- Ti$_{3}$RuPt$_{2}$Fe$_{3}$Al$_{3}$ (space group Imm2, #44): vdW-DF-cx magnetic moment per atom 0.06 μB per atom
- HfCu$_{3}$ (space group Pm-3m, #221), using the VCu$_{3}$ cell parameters: optB88-vdW DOS within ~0.2 eV of E$_{F}$ 1.058 states/eV per atom, ⟨v$_{F}$⟩ 3.107 10⁵ m/s
- Hf$_{2}$ZrRh (space group P4/mmm, #123): DFT-r2SCAN theoretical bandgap energy 0.00 eV
- TiVMoPt (space group F-43m): SG4 Debye temperature from elastic constants 400.6 K